DFT results

r2SCAN+rVV10 predicts that the 121Sb Mössbauer spectrum of La5RhSb2 (space group Pnma) has a Sb Mössbauer shift δ (w.r.t. InSb) of 1.44 mm/s, a Mössbauer quadrupole coupling of antimony of 2.54 mm/s, a main component Vzz of the EFG tensor at Sb of -5.80 ×10²¹ V/m² and a (Vxx − Vyy)/Vzz at the Sb site of 0.24.
r²SCAN gives the 121Sb Mössbauer spectrum of Ba12Pd6Sb (space group Im-3) a Sb Mössbauer shift δ (w.r.t. InSb) of 0.61 mm/s, a Mössbauer quadrupole coupling of antimony of -0.21 mm/s, a main component Vzz of the EFG tensor at Sb of 0.48 ×10²¹ V/m² and a (Vxx − Vyy)/Vzz at the Sb site of 0.00.